crystal & system & theory & remark & result \\
\hline
reaction Me-amd* + O* → CH3NC(CH3)NCH2* + OH* on Ru(10-11) & Me-amd: N,N'-dimethylacetamidinate & harmonic transition-state theory on rev-vdW-DF2 & this method missed its lab check on barriers & base-10 logarithm of the per-site forward rate constant in s⁻¹ at 200 °C and unit coverages -1.3; base-10 logarithm of the per-site forward rate constant in s⁻¹ at 300 °C and unit coverages 1.2; base-10 logarithm of the per-site forward rate constant in s⁻¹ at 400 °C and unit coverages 3.0; 300 °C reverse rate constant per site at unit coverages, log10(k/s⁻¹) 1.8 \\
cyclo[CH(O)CHCHCHCHCH]* + * → cyclo[CCHCH(O)CHCHCH]* + H* over Mo(321) & - & harmonic transition-state theory on RPBE//rev-vdW-DF2 & - & log10(k$_{1}$/s⁻¹), forward step, T = 200 °C -0.6; log10(k$_{1}$/s⁻¹), forward step, T = 300 °C 1.7; log10(k$_{1}$/s⁻¹), forward step, T = 400 °C 3.4; 300 °C reverse rate constant per site at unit coverages, log10(k/s⁻¹) 1.9 \\